DFT (r2SCAN) run on Bi₁₇In₆AlO₃₆ (space group #1), (2-10) face finished: surface energy = 0.37 J/m2
r²SCANh run on Cu₁₆Zn₈SnGe₇S₃₂ (space group #111) finished: volume = 18.7 Å³/atom